Compound  Space group  System  Functional  Calculated band gap [eV]  observed
GaBrI2  C2/m, monoclinic  1.5 GPa  OFR2  2.48  -
ScSCl  Pmmn, orthorhombic  -  LC-ωPBE  8.07  -
B4AsSb3  I-42m, tetragonal  -  hybrid DFT (HSE06)  1.38  -
Mg2Cd4S5Se  Pmm2, orthorhombic  -  DFT (PBEsol)  0.44  -
RhPS  P213, cubic  -  RS-DDH  1.90  -
Mg5Cu3  Cmmm, orthorhombic  at the lattice parameters of Mg5Au3  rev-vdW-DF2  0.00  -
akimotoite (MgSiO3)  R-3  +1.5% uniaxial strain along [1-100], other dimensions held  mBJ  7.89  unstrained MgSiO3 (enstatite, Pbca): band gap = 8.8 eV (300 K, normal-incidence specular reflectance)
CaCN2  R-3m  -  hybrid DFT (HSE06)  4.83  -